Computed values

At the PET-MAD-S 1.6 (machine-learned potential) level, K2NaLiTe2 (P-4m2) shows an elastic stiffness coefficient c44 of 10.27 GPa, a Voigt-Reuss-Hill Poisson ratio ν_VRH of 0.261, a longitudinal sound velocity vl (polycrystalline) of 3.357 km/s, a polycrystalline shear wave velocity of 1.908 km/s and an elastic Debye temperature θD of 198.3 K.
According to PET-OMat-S (machine-learned potential), SrZrCu2 (P4/mmm) has an elastic stiffness coefficient c44 of 19.64 GPa, a Voigt-Reuss-Hill Poisson ratio ν_VRH of 0.302, a longitudinal sound velocity vl (polycrystalline) of 3.909 km/s, a polycrystalline shear wave velocity of 2.083 km/s and an elastic Debye temperature θD of 249.5 K.
According to Stillinger-Weber (force field), Hg5SSe4 (I-4) has an elastic stiffness coefficient c44 of 23.93 GPa, a Voigt-Reuss-Hill Poisson ratio ν_VRH of 0.338, a longitudinal sound velocity vl (polycrystalline) of 3.150 km/s, a polycrystalline shear wave velocity of 1.557 km/s and an elastic Debye temperature θD of 172.3 K.
According to LDA, HfAg2 (P4/nmm) has an elastic stiffness coefficient c44 of 85.99 GPa, a Voigt-Reuss-Hill Poisson ratio ν_VRH of 0.360, a longitudinal sound velocity vl (polycrystalline) of 4.045 km/s, a polycrystalline shear wave velocity of 1.890 km/s and an elastic Debye temperature θD of 243.8 K.
According to PET-MAD-S 1.6 (machine-learned potential), In2Al2NSb3 (P3m1) has an elastic stiffness coefficient c44 of 20.55 GPa, a Voigt-Reuss-Hill Poisson ratio ν_VRH of 0.329, a HV (empirical estimate) of 3.226 GPa, a longitudinal sound velocity vl (polycrystalline) of 4.057 km/s, a polycrystalline shear wave velocity of 2.046 km/s and an elastic Debye temperature θD of 227.8 K.
According to PET-OMat-S (machine-learned potential), CaMgZn (I4mm) has an elastic stiffness coefficient c44 of 25.32 GPa, a Voigt-Reuss-Hill Poisson ratio ν_VRH of 0.234, a longitudinal sound velocity vl (polycrystalline) of 4.441 km/s, a polycrystalline shear wave velocity of 2.616 km/s and an elastic Debye temperature θD of 297.0 K.
At the PET-OMAD-S (machine-learned potential) level, Al2S2Te (I41md) shows an elastic stiffness coefficient c44 of 22.69 GPa, an ω_max(Γ) of the simulation cell of 473.7 cm^-1, a Voigt-Reuss-Hill Poisson ratio ν_VRH of 0.212, a longitudinal sound velocity vl (polycrystalline) of 4.203 km/s, a polycrystalline shear wave velocity of 2.541 km/s and an elastic Debye temperature θD of 286.3 K.
At the PET-OMAD-S (machine-learned potential) level, TaNbCu3Al3 (P4mm) shows an elastic stiffness coefficient c44 of 70.46 GPa, a Voigt-Reuss-Hill Poisson ratio ν_VRH of 0.299, a longitudinal sound velocity vl (polycrystalline) of 5.327 km/s, a polycrystalline shear wave velocity of 2.854 km/s and an elastic Debye temperature θD of 389.4 K.
At the MACE-MPA-0 (machine-learned potential) level, La2RuSe (P4/mmm) shows an elastic stiffness coefficient c44 of 19.90 GPa and a Voigt-Reuss-Hill Poisson ratio ν_VRH of 0.340.
At the PET-OMat-S (machine-learned potential) level, Zr2VIn3 (R-3m) shows an elastic stiffness coefficient c44 of 63.65 GPa, a Voigt-Reuss-Hill Poisson ratio ν_VRH of 0.245, a longitudinal sound velocity vl (polycrystalline) of 4.497 km/s, a polycrystalline shear wave velocity of 2.614 km/s and an elastic Debye temperature θD of 311.7 K.
According to MACE-MPA-0 (machine-learned potential), Al4Ga (I4/m) has an elastic stiffness coefficient c44 of 23.42 GPa, a Voigt-Reuss-Hill Poisson ratio ν_VRH of 0.370, a longitudinal sound velocity vl (polycrystalline) of 5.461 km/s, a polycrystalline shear wave velocity of 2.482 km/s and an elastic Debye temperature θD of 326.2 K.
According to MACE-MPA-0 (machine-learned potential), Ti3RuAl3Sn2 (P-62m) has an elastic stiffness coefficient c44 of 57.84 GPa, a Voigt-Reuss-Hill Poisson ratio ν_VRH of 0.333, a longitudinal sound velocity vl (polycrystalline) of 5.120 km/s, a polycrystalline shear wave velocity of 2.563 km/s and an elastic Debye temperature θD of 327.8 K.
At the PET-OMat-S (machine-learned potential) level, La3CuN (P4/mmm) shows an elastic stiffness coefficient c44 of 25.51 GPa, a Voigt-Reuss-Hill Poisson ratio ν_VRH of 0.296, a longitudinal sound velocity vl (polycrystalline) of 3.698 km/s, a polycrystalline shear wave velocity of 1.990 km/s and an elastic Debye temperature θD of 230.6 K.
According to PET-OMAD-S (machine-learned potential), Mg2Zn3S4Se (R3m) has an elastic stiffness coefficient c44 of 18.16 GPa, a Voigt-Reuss-Hill Poisson ratio ν_VRH of 0.337, a longitudinal sound velocity vl (polycrystalline) of 5.182 km/s, a polycrystalline shear wave velocity of 2.572 km/s and an elastic Debye temperature θD of 310.7 K.
At the PET-OMat-S (machine-learned potential) level, NaGeSb (R3m) shows an elastic stiffness coefficient c44 of 10.17 GPa, a Voigt-Reuss-Hill Poisson ratio ν_VRH of 0.257, a longitudinal sound velocity vl (polycrystalline) of 3.372 km/s, a polycrystalline shear wave velocity of 1.928 km/s and an elastic Debye temperature θD of 208.7 K.
According to SevenNet-0 (machine-learned potential), Sc3Ru2Ni (P4/mmm) has an elastic stiffness coefficient c44 of 24.85 GPa, a Voigt-Reuss-Hill Poisson ratio ν_VRH of 0.393, a longitudinal sound velocity vl (polycrystalline) of 4.838 km/s, a polycrystalline shear wave velocity of 2.033 km/s and an elastic Debye temperature θD of 269.2 K.